Relaxed structures from a DFT study of these cases:
- C on O's site with added H near the interface of amorphous HfO2 on amorphous In3GaZn2O8
- C on O's site near the interface of amorphous HfO2 on amorphous In3GaZn2O8

They can include metastable forms and reference structures, such as a clean host or a free molecule. Learned potentials proposed many of the starting structures, and made any amorphous part.

A periodic cell (CGa10HHf40In30O159Zn20, charge +1), relaxed in r2SCAN:
261
Lattice="11 0 0 0 11 0 0 0 26.6804" pbc="T T T"
O 4.316 5.729 0.336
In 1.702 9.26 0.251
O 5.056 10.98 0.507
O 3.444 8.261 0.732
Ga 0.853 4.09 0.779
In 9.621 1.853 0.943
O 10.497 5.4 0.911
Zn 5.034 1.872 1.007
O 0.358 7.82 1.135
O 6.963 5.328 1.421
Zn 6.882 7.453 1.472
O 7.455 9.638 1.461
O 8.835 7.338 1.582
In 9.619 9.389 1.81
O 0.512 2.619 1.918
O 0.718 10.242 1.897
In 1.871 0.998 1.996
In 4.754 9.517 1.985
O 1.9 5.032 2.057
In 3.625 6.438 2.138
Zn 7.226 0.431 2.188
O 3.532 2.22 2.262
In 8.838 5.287 2.331
Zn 5.892 4.111 2.401
Ga 0.712 6.461 2.392
O 9.241 0.42 2.466
O 6.329 2.25 2.519
O 9.058 3.213 2.747
O 5.33 7.619 2.768
O 3.131 10.533 3.044
O 2.099 7.364 3.249
O 4.608 5.01 3.48
O 5.799 10.697 3.451
Zn 3.196 3.631 3.596
Zn 4.443 1.025 3.747
O 10.502 5.893 3.67
In 1.54 9.276 3.664
In 10.88 3.457 3.95
O 10.263 9.116 3.908
Zn 7.666 2.452 3.958
O 7.871 5.606 4.246
O 0.679 1.36 4.283
In 9.936 0.199 4.505
In 5.775 6.583 4.649
In 9.263 7.367 4.688
O 7.322 8.092 4.778
O 7.949 0.712 4.889
O 1.725 3.847 4.945
O 3.893 2.277 5.053
In 6.64 9.927 5.201
O 3.794 6.804 5.637
O 6.956 3.073 5.688
O 9.691 3.7 5.654
O 1.792 9.072 5.683
In 1.956 1.806 5.938
Ga 7.957 4.651 5.89
O 4.753 9.479 6.169
In 2.544 5.287 6.252
Zn 5.091 3.177 6.415
O 6.29 5.55 6.362
Ga 3.291 8.352 6.467
O 9.938 7.918 6.591
O 10.231 10.993 6.553
Zn 0.243 9.363 6.728
In 7.6 1.39 6.92
O 7.32 10.32 7.124
O 5.467 1.402 7.349
O 3.75 4.125 7.449
Ga 4.43 10.85 7.356
C 2.522 0.376 7.473
O 8.727 5.33 7.532
O 0.94 5.603 7.465
In 10.497 4.057 7.634
O 0.837 2.474 7.964
Ga 9.167 7.071 7.973
O 8.976 2.352 8.123
O 1.448 10.598 8.107
H 2.802 1.167 8.189
Zn 6.424 5.953 8.175
O 2.831 8.077 8.262
In 10.484 0.788 8.432
O 7.566 7.553 8.809
O 6.306 3.983 8.881
Zn 1.463 6.765 8.934
In 7.121 9.701 9.035
O 4.85 10.341 9.172
Zn 5.464 1.402 9.388
O 10.417 7.025 9.369
Zn 1.954 2.212 9.522
In 4.303 4.455 9.452
O 9.378 9.969 9.539
In 2.743 9.727 9.643
O 7.252 0.83 9.686
In 8.043 3.437 9.744
O 10.066 4.248 9.837
O 5.299 6.377 9.819
O 3.96 2.446 9.889
O 2.618 5.703 10.231
Ga 10.389 8.722 10.442
O 10.491 1.212 10.476
O 1.258 8.349 10.615
O 2.316 0.489 10.704
Ga 9.798 5.886 10.818
In 7.024 7.072 10.971
O 6.611 9.123 11.035
In 8.622 0.524 11.21
O 8.021 5.266 11.208
In 3.855 7.127 11.151
O 1.631 2.984 11.285
O 9.135 7.672 11.448
In 10.569 3.039 11.635
O 3.659 9.13 11.555
O 8.449 2.648 11.704
Ga 5.246 10.087 11.771
Zn 0.798 0.397 11.868
In 3.587 1.923 11.932
O 4.046 4.093 12.099
In 2.04 4.825 12.132
O 5.434 0.882 12.211
O 10.883 5.26 12.203
O 10.755 9.746 12.196
O 5.475 6.762 12.563
In 1.344 8.395 12.801
Zn 8.048 4.17 12.912
O 8.021 10.681 12.987
O 2.623 6.67 13.089
O 10.806 1.523 13.154
Ga 5.015 5.088 13.264
In 9.138 8.831 13.251
O 2.604 0.982 13.544
O 5.251 9.844 13.712
O 6.399 4.052 13.802
O 10.745 7.509 13.886
O 1.242 3.947 13.974
O 7.736 7.698 14.14
Zn 5.887 8.001 14.069
Hf 6.395 0.459 14.269
O 9.214 4.541 14.406
Hf 10.967 5.585 14.402
Zn 3.392 10.401 14.381
Zn 9.827 0.722 14.727
Hf 1.208 2.047 14.7
O 2.281 8.784 14.651
O 4.321 5.331 14.98
O 5.185 1.929 15.094
O 8.113 0.431 15.388
Hf 3.143 7.025 15.373
O 0.518 10.934 15.369
Zn 8.289 6.707 15.635
O 10.469 2.415 15.684
O 4.898 7.999 15.712
Hf 5.813 3.909 15.79
O 1.491 5.938 15.82
O 2.473 2.386 16.231
O 5.889 10.783 16.188
O 9.997 5.944 16.253
O 3.129 10.724 16.307
O 7.481 2.799 16.356
Hf 9.264 3.845 16.447
O 6.916 5.47 16.397
Hf 1.367 9.745 16.709
Hf 4.348 1.213 16.88
O 7.648 7.958 17.072
Hf 5.825 8.957 17.246
Hf 7.799 0.923 17.337
O 2.503 7.852 17.267
O 4.657 3.414 17.351
O 10.804 8.298 17.375
O 0.149 4.127 17.589
Hf 0.658 6.427 17.674
O 9.492 10.702 17.662
Hf 2.028 3.33 17.924
O 9.241 2.106 18.234
O 8.625 4.666 18.202
O 5.958 1.293 18.325
Hf 7.078 6.036 18.376
Hf 9.054 8.823 18.356
O 5.316 7.412 18.453
O 4.503 9.937 18.531
O 7.239 10.051 18.537
O 1.293 10.688 18.479
O 3.365 1.887 18.683
O 2.194 5.203 18.71
O 0.897 2.152 19.124
Hf 10.488 0.586 19.244
Hf 10.055 3.705 19.444
O 5.973 4.833 19.356
Hf 3.616 8.177 19.411
Hf 5.243 3.015 19.468
O 10.681 5.892 19.496
O 8.35 7.207 19.505
O 1.498 7.74 19.732
O 10.019 9.511 20.001
Hf 2.505 0.693 20.113
Hf 5.909 10.731 20.062
O 6.832 2.453 20.514
O 4.52 1.06 20.738
O 9.825 1.965 20.703
O 8.704 4.523 20.719
Hf 1.53 5.799 20.65
O 3.626 6.595 20.662
O 2.719 9.727 20.742
O 5.084 9.059 20.914
O 0.636 0.201 21.011
O 0.485 4.015 21.033
O 4.273 3.705 21.14
Hf 9.293 6.362 21.165
Hf 0.705 9.089 21.207
O 7.343 10.682 21.397
O 2.294 1.944 21.725
O 0.104 7 21.874
Hf 7.501 3.498 22.011
Hf 0.31 2.156 22.1
O 8.031 7.63 22.1
Hf 4.394 5.508 22.231
O 6.406 5.209 22.385
O 2.253 5.654 22.538
Hf 3.908 9.139 22.614
Hf 4.15 2.168 22.667
Hf 8.207 9.544 22.683
O 1.966 8.571 22.823
O 10.222 9.417 22.799
O 4.184 0.043 23.116
O 8.847 5.37 23.08
O 6.189 2.376 23.254
O 8.902 2.619 23.285
O 4.817 7.373 23.268
O 4.024 4.066 23.622
O 0.595 0.693 23.726
O 0.447 3.272 23.811
Hf 7.239 6.601 23.805
Hf 1.347 6.878 23.843
O 7.258 8.661 24.264
O 8.607 10.938 24.265
O 3.221 1.855 24.567
Hf 9.734 4.21 24.55
Hf 7.507 1.72 24.7
Hf 10.5 10.262 24.702
O 6.125 0.201 24.927
O 10.914 5.927 24.901
O 3.747 9.193 24.851
O 5.738 5.796 25.001
O 2.797 6.308 25.049
O 0.585 8.514 25.233
Hf 4.116 0.118 25.261
Hf 1.175 1.907 25.28
O 8.061 3.516 25.508
O 8.381 6.272 25.491
Hf 3.868 4.302 25.6
Hf 4.475 7.379 25.622
Hf 7.269 9.885 26.081
O 10.835 0.578 26.204
O 10.611 3.136 26.191
O 9.282 9.15 26.2
O 5.336 3.139 26.293
O 2.169 3.518 26.293
Zn 6.784 4.721 26.294
Hf 10.005 7.119 26.357
O 2.374 0.31 26.488
O 6.035 8.287 26.556
O 7.901 0.975 26.67

A periodic cell (CGa10HHf40In30O159Zn20, net moment 1 μB), relaxed in r2SCAN:
261
Lattice="11 0 0 0 11 0 0 0 26.6804" pbc="T T T"
O 7.938 1.006 0.001
In 1.76 9.276 0.217
O 4.397 5.77 0.32
O 5.046 0.095 0.508
O 3.526 8.331 0.712
Ga 0.928 4.125 0.791
O 10.579 5.412 0.92
In 9.677 1.875 0.958
Zn 5.103 1.99 0.995
O 0.493 7.8 1.108
Zn 7.001 7.531 1.401
O 7.528 9.645 1.378
O 7.07 5.379 1.452
O 8.952 7.371 1.569
In 9.693 9.431 1.778
O 0.783 10.267 1.849
In 1.976 1.016 1.906
O 0.622 2.648 1.951
O 2.03 5.128 2.037
In 4.786 9.64 1.983
Zn 7.249 0.452 2.085
In 3.74 6.602 2.092
O 3.573 2.325 2.222
In 8.963 5.305 2.351
Ga 0.836 6.542 2.443
O 9.229 0.434 2.479
O 6.361 2.37 2.533
Zn 5.981 4.25 2.53
O 5.462 7.757 2.66
O 9.142 3.223 2.778
O 3.18 10.653 3.067
Zn 3.191 3.902 3.344
O 2.212 7.497 3.319
O 5.864 10.809 3.384
O 4.693 5.263 3.52
Zn 4.588 1.248 3.717
O 10.619 5.956 3.683
In 1.599 9.428 3.73
Zn 7.736 2.395 3.945
O 10.409 9.124 3.875
In 10.986 3.27 3.998
O 0.553 1.183 4.299
O 7.987 5.702 4.277
In 9.78 0.057 4.549
In 5.982 6.892 4.576
In 9.38 7.426 4.645
O 7.548 8.359 4.623
O 4.259 2.782 4.85
O 1.829 4.02 4.858
O 7.895 0.722 5.009
In 6.402 9.938 5.246
O 7.07 3.16 5.671
O 9.842 3.67 5.68
O 4.86 8.398 5.651
O 4.557 0.14 5.807
Ga 8.179 4.652 5.825
O 1.899 9.551 5.879
Zn 5.307 3.996 6.001
Ga 2.843 2.842 6.052
In 2.196 5.777 6.092
In 1.381 0.812 6.251
O 6.212 5.678 6.253
Ga 3.204 8.176 6.411
O 10.007 7.778 6.592
O 10.487 10.876 6.573
C 4.455 0.594 6.956
In 7.404 1.47 6.974
O 3.607 4.214 7.121
Zn 0.32 9.081 7.063
O 7.033 10.405 7.196
O 5.189 1.502 7.461
O 8.686 5.242 7.514
H 3.699 0.164 7.629
O 0.917 5.296 7.642
In 10.473 3.807 7.761
Ga 9.111 6.976 7.95
O 0.686 1.981 8.104
O 8.918 2.261 8.108
Zn 6.382 5.965 8.131
O 2.738 8.09 8.238
In 10.134 0.492 8.614
O 6.214 4.023 8.706
O 7.486 7.512 8.718
O 0.462 9.741 8.925
Zn 1.389 6.606 9.024
In 6.867 9.599 9.062
In 4.198 4.398 9.24
O 10.346 6.965 9.326
O 7.081 1.136 9.644
Zn 5.196 1.221 9.58
Zn 1.849 1.992 9.579
In 2.534 9.571 9.732
O 8.924 9.954 9.688
O 4.736 10.3 9.654
O 3.778 2.445 9.848
In 7.851 3.333 9.765
O 5.183 6.363 9.764
O 9.924 4.146 9.859
O 2.607 5.484 10.203
Ga 10.401 8.738 10.268
O 10.251 1.121 10.593
O 2.22 0.375 10.722
O 1.319 7.899 10.703
Ga 9.714 5.841 10.806
In 6.918 7.004 10.961
In 3.715 7.024 11.145
O 6.532 9.039 11.127
In 8.316 0.501 11.23
O 7.913 5.205 11.179
O 1.482 2.844 11.32
O 9.07 7.609 11.342
Ga 5.04 10.035 11.622
In 10.413 2.957 11.681
O 3.461 9.005 11.71
O 8.29 2.62 11.783
Zn 0.648 0.338 11.865
In 3.485 1.873 11.977
O 10.773 9.595 12.049
In 1.941 4.702 12.118
O 5.348 0.832 12.189
O 3.918 3.952 12.237
O 10.793 5.181 12.196
O 5.351 6.667 12.55
In 1.323 8.276 12.801
Zn 7.967 4.189 12.929
O 7.976 10.623 13.043
In 9.086 8.745 13.115
O 10.727 1.444 13.207
O 2.538 6.504 13.183
Ga 4.894 5.024 13.309
O 2.525 0.909 13.575
O 5.163 9.806 13.675
O 6.334 4.052 13.835
O 10.67 7.461 13.876
O 1.151 3.873 13.998
Zn 5.824 7.981 13.982
O 7.676 7.649 14.082
Hf 6.319 0.377 14.243
O 9.164 4.525 14.419
Hf 10.935 5.548 14.396
Zn 3.332 10.308 14.355
Zn 9.74 0.65 14.735
Hf 1.13 1.978 14.718
O 2.205 8.709 14.693
O 5.169 1.896 15.109
O 4.282 5.267 15.059
O 8.032 0.392 15.419
Hf 3.113 6.957 15.386
O 0.447 10.883 15.4
Zn 8.261 6.682 15.58
O 10.393 2.357 15.719
O 4.879 7.944 15.682
Hf 5.79 3.87 15.808
O 1.456 5.881 15.838
O 2.435 2.33 16.229
O 5.804 10.716 16.166
O 9.969 5.919 16.258
O 3.081 10.68 16.297
O 7.459 2.777 16.403
Hf 9.234 3.828 16.449
O 6.929 5.424 16.4
Hf 1.335 9.699 16.697
Hf 4.31 1.157 16.858
O 7.646 7.925 17.054
Hf 5.814 8.906 17.201
Hf 7.788 0.906 17.348
O 2.496 7.793 17.297
O 4.601 3.39 17.364
O 10.789 8.259 17.388
O 0.14 4.095 17.592
Hf 0.634 6.383 17.666
O 9.489 10.675 17.673
Hf 2.034 3.3 17.909
O 8.628 4.634 18.228
O 5.937 1.257 18.311
O 9.227 2.067 18.277
Hf 9.039 8.798 18.348
Hf 7.081 6.007 18.361
O 5.31 7.374 18.436
O 4.494 9.894 18.512
O 7.226 10.018 18.513
O 1.28 10.649 18.49
O 3.351 1.845 18.674
O 2.187 5.171 18.714
O 0.893 2.129 19.126
Hf 10.485 0.557 19.249
O 5.976 4.798 19.339
Hf 5.235 2.981 19.447
Hf 10.065 3.671 19.444
Hf 3.605 8.146 19.367
O 10.69 5.864 19.509
O 8.355 7.177 19.492
O 1.5 7.716 19.745
O 10.006 9.478 20.016
Hf 5.908 10.698 20.034
Hf 2.504 0.666 20.103
O 6.837 2.435 20.499
Hf 1.55 5.776 20.643
O 3.644 6.573 20.64
O 4.531 1.046 20.72
O 9.835 1.944 20.73
O 8.736 4.501 20.74
O 2.738 9.707 20.729
O 5.102 9.039 20.904
O 0.646 0.18 21.016
O 0.508 3.994 21.039
O 4.292 3.696 21.131
Hf 9.322 6.347 21.147
Hf 0.723 9.07 21.194
O 7.359 10.672 21.36
O 2.315 1.929 21.714
O 0.128 6.985 21.883
Hf 7.51 3.474 21.989
Hf 0.337 2.15 22.093
O 8.07 7.634 22.073
Hf 4.435 5.509 22.203
O 6.451 5.212 22.368
O 2.292 5.644 22.53
Hf 4.172 2.167 22.646
Hf 3.931 9.148 22.59
Hf 8.259 9.551 22.637
O 1.994 8.568 22.81
O 10.266 9.422 22.796
O 4.227 0.051 23.1
O 8.904 5.391 23.087
O 6.208 2.374 23.255
O 8.907 2.634 23.302
O 4.829 7.383 23.262
O 4.065 4.08 23.608
O 0.644 0.7 23.724
O 0.464 3.272 23.81
Hf 7.312 6.601 23.794
Hf 1.394 6.874 23.827
O 7.337 8.663 24.222
O 8.641 10.947 24.26
O 3.253 1.869 24.546
Hf 9.765 4.228 24.56
Hf 7.528 1.756 24.712
Hf 10.546 10.273 24.686
O 3.772 9.219 24.841
O 6.17 0.204 24.926
O 10.982 5.918 24.908
O 5.805 5.812 24.98
O 2.851 6.316 25.044
Hf 4.162 0.144 25.245
O 0.64 8.519 25.213
Hf 1.208 1.931 25.27
O 8.109 3.541 25.535
O 8.455 6.286 25.492
Hf 3.922 4.34 25.58
Hf 4.539 7.407 25.575
Hf 7.36 9.884 26.013
O 10.858 0.607 26.191
O 5.413 3.17 26.218
O 10.674 3.16 26.216
O 9.366 9.154 26.175
O 2.232 3.538 26.298
Zn 6.833 4.762 26.329
Hf 10.095 7.125 26.361
O 2.402 0.337 26.454
O 6.108 8.312 26.465

A periodic cell (CGa10HHf40In30O159Zn20, charge -1), relaxed in r2SCAN:
261
Lattice="11 0 0 0 11 0 0 0 26.6804" pbc="T T T"
O 4.351 5.642 0.331
In 1.728 9.232 0.264
O 5.079 10.928 0.495
Ga 0.862 4.076 0.733
O 3.433 8.16 0.722
O 10.452 5.335 0.821
In 9.67 1.809 0.944
Zn 5.083 1.83 0.97
O 0.335 7.813 1.133
O 6.982 5.224 1.426
Zn 6.909 7.34 1.421
O 7.536 9.556 1.392
O 8.847 7.269 1.58
In 9.672 9.329 1.771
O 0.593 2.601 1.901
O 1.858 5.109 1.935
In 4.827 9.382 1.911
O 0.782 10.213 1.94
In 1.944 0.971 1.997
Zn 7.282 0.349 2.106
In 3.63 6.312 2.146
O 3.612 2.184 2.296
In 8.883 5.215 2.301
O 9.281 0.358 2.44
Zn 5.909 4.043 2.449
Ga 0.738 6.503 2.403
O 6.394 2.178 2.477
O 9.15 3.16 2.74
O 5.361 7.484 2.735
O 3.213 10.433 2.971
O 2.142 7.345 3.294
O 5.952 10.512 3.364
Zn 4.602 0.854 3.539
O 4.617 4.909 3.553
O 10.538 5.864 3.642
In 1.617 9.264 3.737
Zn 7.748 2.375 3.906
Zn 3.447 3.333 3.939
In 0.046 3.474 3.933
O 10.293 9.055 3.874
O 7.918 5.607 4.2
O 0.687 1.323 4.257
In 9.964 0.109 4.467
In 5.772 6.539 4.653
In 9.262 7.339 4.658
O 8.009 0.642 4.894
O 7.295 8.026 4.901
O 1.883 3.82 4.968
O 4.267 1.898 5.063
In 6.698 9.902 5.264
O 7.109 3.078 5.601
O 9.842 3.672 5.629
O 3.871 6.947 5.739
Ga 8.099 4.63 5.802
O 1.822 9.207 5.799
O 4.709 9.857 6.016
In 1.345 1.44 6.237
In 2.607 5.32 6.283
O 6.294 5.442 6.332
O 10.545 0.132 6.52
Ga 4.348 0.67 6.467
O 9.86 8.006 6.53
Ga 3.432 8.567 6.498
Zn 5.479 3.562 6.794
In 7.664 1.415 6.889
Zn 0.257 9.266 6.953
O 7.408 10.348 7.2
O 5.653 1.618 7.407
O 8.778 5.407 7.369
O 0.94 5.603 7.434
O 3.827 4.25 7.517
C 2.818 0.764 7.557
In 10.454 4.066 7.698
Ga 9.033 7.159 7.898
H 3.122 1.736 7.967
O 0.665 2.399 8.08
O 8.973 2.369 8.118
Zn 6.363 6.059 8.131
O 3.033 8.313 8.32
In 10.261 0.64 8.604
O 7.44 7.625 8.712
O 6.325 4.121 8.824
O 0.495 9.808 8.846
Zn 1.18 6.551 9.068
In 6.993 9.766 9.133
In 2.651 10.291 9.111
Zn 5.333 1.309 9.346
O 10.255 7.068 9.273
Zn 1.919 2.205 9.543
In 4.34 4.478 9.59
O 5.228 6.483 9.741
O 9.056 10.063 9.741
O 4.849 10.396 9.661
O 7.202 1.144 9.77
In 7.951 3.346 9.803
O 9.957 4.309 9.832
O 3.945 2.478 9.924
O 2.622 5.64 10.136
In 3.538 7.564 10.305
Ga 10.509 8.82 10.254
O 10.394 1.272 10.561
O 2.275 0.542 10.741
O 1.24 7.829 10.678
Ga 9.688 5.96 10.829
In 6.886 7.108 11.04
O 7.908 5.304 11.204
O 6.563 9.147 11.156
In 8.504 0.587 11.29
O 1.594 3.054 11.277
O 9.087 7.709 11.353
Ga 5.021 10.104 11.62
In 10.547 3.103 11.691
O 3.444 9.054 11.723
O 8.439 2.723 11.81
Zn 0.741 0.4 11.858
In 3.562 1.961 11.97
O 10.868 9.67 12.036
O 4.027 4.12 12.088
In 2.04 4.918 12.074
O 10.834 5.291 12.179
O 5.381 0.875 12.275
O 5.383 6.798 12.563
In 1.458 8.359 12.743
Zn 8.04 4.289 12.94
In 9.172 8.811 13.13
O 8.081 10.698 13.068
O 10.779 1.504 13.171
Ga 4.988 5.157 13.234
O 2.244 6.489 13.463
O 2.58 1.004 13.577
O 5.174 9.849 13.701
O 6.37 4.088 13.78
O 1.188 3.922 13.944
O 10.736 7.591 13.908
Zn 5.842 8.03 13.994
O 7.722 7.8 14.138
Hf 6.344 0.407 14.222
O 9.243 4.67 14.402
Hf 0.076 5.68 14.389
Zn 3.36 10.381 14.365
Zn 9.757 0.715 14.701
Hf 1.158 2.063 14.687
O 2.247 8.778 14.732
O 4.322 5.309 14.993
O 5.202 1.934 15.091
O 8.058 0.435 15.418
Hf 3.115 6.966 15.39
O 0.456 10.943 15.388
Zn 8.323 6.732 15.552
O 10.401 2.427 15.679
Hf 5.819 3.909 15.749
O 4.883 7.968 15.697
O 1.523 5.844 15.963
O 2.447 2.399 16.224
O 5.827 10.759 16.184
O 10.034 5.992 16.27
O 3.092 10.751 16.315
O 7.495 2.822 16.373
Hf 9.26 3.909 16.399
O 6.976 5.453 16.359
Hf 1.349 9.739 16.649
Hf 4.336 1.225 16.841
O 7.636 7.931 17.07
Hf 5.809 8.932 17.2
Hf 7.787 0.936 17.33
O 4.663 3.412 17.335
O 2.511 7.828 17.341
O 10.802 8.303 17.39
O 0.115 4.099 17.612
Hf 0.637 6.433 17.71
O 9.481 10.682 17.661
Hf 1.999 3.319 17.914
O 8.624 4.647 18.21
O 5.936 1.279 18.311
O 9.22 2.058 18.292
Hf 7.084 6.022 18.333
Hf 9.034 8.812 18.336
O 5.3 7.38 18.43
O 4.489 9.889 18.541
O 7.227 10.033 18.526
O 1.287 10.659 18.478
O 3.354 1.889 18.675
O 2.182 5.163 18.758
O 0.882 2.122 19.127
Hf 10.479 0.547 19.238
O 5.976 4.82 19.336
Hf 3.574 8.128 19.324
Hf 5.236 3.003 19.425
Hf 10.037 3.656 19.434
O 10.665 5.845 19.528
O 8.349 7.178 19.496
O 1.446 7.689 19.737
O 10.001 9.477 20.007
Hf 5.911 10.691 20.041
Hf 2.506 0.64 20.065
O 6.815 2.43 20.504
O 4.517 1.018 20.72
O 9.823 1.915 20.73
O 8.705 4.481 20.733
Hf 1.512 5.752 20.659
O 3.606 6.594 20.665
O 2.726 9.667 20.715
O 5.124 9.038 20.931
O 0.649 0.155 21.006
O 0.481 3.967 21.048
O 4.264 3.671 21.114
Hf 9.286 6.324 21.146
Hf 0.701 9.05 21.187
O 7.357 10.666 21.385
O 2.307 1.892 21.701
O 0.09 6.954 21.9
Hf 7.495 3.452 21.999
Hf 0.332 2.11 22.076
O 8.026 7.596 22.095
Hf 4.389 5.465 22.186
O 6.4 5.167 22.367
O 2.261 5.61 22.542
Hf 4.153 2.116 22.628
Hf 3.921 9.086 22.57
Hf 8.2 9.515 22.665
O 1.966 8.532 22.807
O 10.216 9.375 22.795
O 8.831 5.326 23.094
O 4.194 10.987 23.1
O 6.191 2.332 23.252
O 8.891 2.575 23.294
O 4.815 7.317 23.268
O 4.03 4.021 23.593
O 0.609 0.638 23.724
O 0.455 3.213 23.803
Hf 7.226 6.563 23.781
Hf 1.354 6.847 23.828
O 7.231 8.627 24.246
O 8.61 10.893 24.268
O 3.23 1.804 24.541
Hf 9.747 4.149 24.527
Hf 7.506 1.692 24.703
Hf 10.514 10.203 24.687
O 6.137 0.162 24.917
O 10.906 5.885 24.864
O 3.756 9.144 24.852
O 5.742 5.742 24.994
O 2.796 6.248 25.055
Hf 4.135 0.068 25.236
O 0.621 8.472 25.235
Hf 1.194 1.844 25.27
O 8.087 3.481 25.522
O 8.351 6.281 25.487
Hf 3.886 4.24 25.568
Hf 4.465 7.318 25.605
Hf 7.293 9.828 26.044
O 10.865 0.503 26.21
O 5.367 3.053 26.223
O 10.636 3.064 26.173
O 9.301 9.086 26.152
O 2.188 3.467 26.269
Zn 6.783 4.669 26.285
Hf 10.003 7.054 26.33
O 2.408 0.28 26.491
O 6.013 8.251 26.575
O 7.927 0.93 26.669
